With r2SCAN on r2SCAN+rVV10 geometries, we obtain for a surface Pd atom (bonded to 2 H and 9 Pd; 0.1 Å above the adsorbate-free surface's top heavy atom) beside reacted H2 (split into 2 × H (on Pd)) on pristine palladium (111) substrate (adsorbate coverage of 0.95 per nm²) (remark: other products may be lower) a ground-state Bader charge of Pd of 0.05 e and a Pd Bader charge (core-hole state, incl. hole charge) of 0.24 e. With r2SCAN, we obtain for amorphous Ta75Si25 with one Ta atom replaced by Pd (averaged over the different sites) (remark: a learned potential made the glass) a net Bader charge of Pd of -1.17 e, an atomic volume of Pd from Bader analysis of 18.5 Å³, a local magnetic moment of Pd of 0 μ_B and a first-neighbour distance of the Pd atom of 2.38 Å. Calculations on a palladium atom occupying a zirconium lattice site (PdZr) in zirconium nitride (Fm-3m) with r2SCAN yield a Pd Bader charge of 0.05 e, a magnetic moment on the Pd atom of 0 μ_B, a relaxation volume of 2.6 Å³, a nearest Pd–N separation of 2.14 Å and a nearest Pd–Zr separation of 2.70 Å. With r2SCAN, we obtain for one excess Pd atom in vanadium nitride (P-6m2) (occupying a V site after displacing its V atom) a Pd Bader charge of 0.17 e, a magnetic moment on the Pd atom of 0 μ_B, a relaxation volume of 23.1 Å³, a nearest Pd–N separation of 1.96 Å and a nearest Pd–V separation of 2.14 Å.